barium dititanate (No. 62) by HSE06 with spin-orbit coupling where it matters, over all directions -> mean electron mass 2.05 m_e
ordered CdGeAs$_{0.5}$P$_{1.5}$ (No. 5), Ga interstitial defect by the study of a defect (r2SCAN, against HSE06's band edges) -> defect's formation energy in mid-gap, under the growth that favours it 3.12 eV, interstitial's formation energy in mid-gap, from its element 2.34 eV
Bi$_2$Ga$_4$O$_9$ (No. 18) by DD-r2SCANH with spin-orbit coupling -> excess of the least direct gap over the band gap by DD-r2SCANH 0.07 eV
Mn$_2$Sb$_3$O$_6$Cl (No. 13) by r2SCAN+U+rVV10 -> shear modulus 14 GPa, Young's modulus 37 GPa